one Bi atom on free-standing pristine monolayer 1H-NbS2 by rev-vdW-DF2 (remark: not checked against measurements) -> E<sub>b</sub> for penetration through the sheet, from the landing site 5.19 eV
single Pb adatom on suspended graphene containing a triple vacancy by HSE06+rVV10 on r2SCAN+rVV10 geometries (remark: not checked against measurements; leaving the opening costs more) -> E<sub>b</sub> for penetration through the sheet, from the landing site 1.47 eV
one Pd atom on free-standing monolayer 1H-MoS2 with two S vacancies, one in each face and as close as they can be, at 2% biaxial tension by HSE06+rVV10 on r2SCAN+rVV10 geometries (remark: not checked against measurements) -> E<sub>b</sub> for penetration through the sheet, from the landing site 2.38 eV
single strontium atom on free-standing graphene with a V6 hexavacancy (one ring) by r2SCAN+rVV10 (remark: not checked against measurements; the atom falls into the opening, which then holds it; leaving the opening costs more) -> E<sub>b</sub> for penetration through the sheet, from the landing site 0.00 eV
single Sr atom on free-standing ML 1H-MoS<sub>2</sub> with an in-plane S divacancy, both vacancies in the top face at adjacent sites by HSE06+rVV10 on r2SCAN+rVV10 geometries (remark: not checked against measurements) -> energy barrier for penetration through the sheet from above, measured from the landing site 7.68 eV, crossing barrier from the lower face to the upper face, with the landed adatom as initial state 6.82 eV
Co adatom on freestanding h-BN monolayer with a one-ring, six-atom pore, 6 rim atoms each bonded to one H by r2SCAN+rVV10 (remark: not checked against measurements; assumes that the spin changes freely) -> E<sub>b</sub> for penetration through the sheet, from the landing site 0.55 eV
one Au atom on free-standing graphene with a divacancy by HSE06+rVV10 on r2SCAN+rVV10 geometries (remark: not checked against measurements; leaving the opening costs more) -> E<sub>b</sub> for penetration through the sheet, from the landing site 0.00 eV
one Ga atom on free-standing monolayer 1H-WS2 with a vacancy of one W and three of its S neighbours (cut from the upper face) by HSE06+rVV10 on r2SCAN+rVV10 geometries (remark: not checked against measurements; a trap on the path costs more to leave; from below, a trap on the path costs more to leave; leaving the opening costs more) -> energy barrier for penetration through the sheet from above, measured from the landing site 0.30 eV, crossing barrier from the lower face to the upper face, with the landed adatom as initial state 0.22 eV
one Zr atom on free-standing monolayer h-BN with a single B vacancy by rev-vdW-DF2 on r2SCAN+rVV10 geometries (remark: not checked against measurements; leaving the opening costs more) -> E<sub>b</sub> for penetration through the sheet, from the landing site 2.10 eV
one Y atom on free-standing monolayer 1H-MoS2 with a vacancy of one Mo and three of its S neighbours (cut from the upper face) by HSE06+rVV10 on r2SCAN+rVV10 geometries (remark: not checked against measurements; assumes that the spin changes freely; leaving the opening costs more) -> energy barrier for penetration through the sheet from above, measured from the landing site 0.67 eV, crossing barrier from the lower face to the upper face, with the landed adatom as initial state 0.42 eV
one Fe atom on free-standing monolayer 1H-WS2 with one W vacancy by r2SCAN+rVV10 (remark: not checked against measurements; the atom falls into the opening, which then holds it; leaving the opening costs more) -> E<sub>b</sub> for penetration through the sheet, from the landing site 0.00 eV
single Au atom on free-standing monolayer 1H-MoTe<sub>2</sub> with one Te of the top layer substituted by O by rev-vdW-DF2 on r2SCAN+rVV10 geometries (remark: not checked against measurements) -> energy barrier for penetration through the sheet from above, measured from the landing site 1.65 eV, crossing barrier from the lower face to the upper face, with the landed adatom as initial state 1.72 eV
single Na atom on freestanding pristine monolayer 1H-MoSe<sub>2</sub> by RPBE on r2SCAN+rVV10 geometries (remark: not checked against measurements) -> E<sub>b</sub> for penetration through the sheet, from the landing site 5.74 eV
single V atom on a freestanding 1L graphene sheet with no defects by RPBE on r2SCAN+rVV10 geometries (remark: not checked against measurements; assumes that the spin changes freely) -> E<sub>b</sub> for penetration through the sheet, from the landing site 6.07 eV
one Bi atom on a perfect GaSe monolayer without a substrate by rev-vdW-DF2 on r2SCAN+rVV10 geometries (remark: not checked against measurements; assumes that the spin changes freely) -> E<sub>b</sub> for penetration through the sheet, from the landing site 2.05 eV
single Au atom on S-deficient freestanding monolayer 1T-SnS<sub>2</sub>, one S atom removed from the top surface by RPBE on r2SCAN+rVV10 geometries (remark: not checked against measurements) -> energy barrier for penetration through the sheet from above, measured from the landing site 1.69 eV, crossing barrier from the lower face to the upper face, with the landed adatom as initial state 1.41 eV
Re on free-standing 1L h-BN with a V_B whose 3 under-coordinated rim atoms are replaced by O by rev-vdW-DF2 on r2SCAN+rVV10 geometries (remark: not checked against measurements; the top is a crossing of two electronic states; a trap on the path costs more to leave; assumes that the spin changes freely) -> E<sub>b</sub> for penetration through the sheet, from the landing site 1.49 eV
one W atom on free-standing monolayer 1H-WS2 with a vacancy of one W and all its six S neighbours by HSE06+rVV10 on r2SCAN+rVV10 geometries (remark: not checked against measurements; the empty opening is metastable; assumes that the spin changes freely; leaving the opening costs more) -> E<sub>b</sub> for penetration through the sheet, from the landing site 0.41 eV
single Pd atom on freestanding pristine monolayer 1H-MoSe<sub>2</sub> by RPBE on r2SCAN+rVV10 geometries (remark: not checked against measurements) -> E<sub>b</sub> for penetration through the sheet, from the landing site 3.78 eV
one Sb atom on a free-standing 1H-MoSe<sub>2</sub> sheet with an isolated Mo vacancy by r2SCAN+rVV10 (remark: not checked against measurements; the top is a crossing of two electronic states; a trap on the path costs more to leave; assumes that the spin changes freely; leaving the opening costs more) -> E<sub>b</sub> for penetration through the sheet, from the landing site 1.15 eV
one W atom on free-standing pristine monolayer 1H-WSe2, at 2% biaxial tension by HSE06+rVV10 on r2SCAN+rVV10 geometries (remark: not checked against measurements; the top is a crossing of two electronic states; a trap on the path costs more to leave; assumes that the spin changes freely) -> E<sub>b</sub> for penetration through the sheet, from the landing site 0.26 eV
single Ir atom on unsupported pristine trigonal-prismatic (1H) monolayer MoS<sub>2</sub> at 2% equibiaxial tensile strain by RPBE on r2SCAN+rVV10 geometries (remark: not checked against measurements) -> E<sub>b</sub> for penetration through the sheet, from the landing site 2.35 eV
single Nb atom on freestanding pristine monolayer 1H-MoSe<sub>2</sub> by HSE06+rVV10 on r2SCAN+rVV10 geometries (remark: not checked against measurements; a trap on the path costs more to leave; assumes that the spin changes freely) -> E<sub>b</sub> for penetration through the sheet, from the landing site 0.72 eV
one Na atom on free-standing graphene with a divacancy whose 4 rim atoms each carry one H by HSE06+rVV10 on r2SCAN+rVV10 geometries (remark: not checked against measurements) -> E<sub>b</sub> for penetration through the sheet, from the landing site 2.16 eV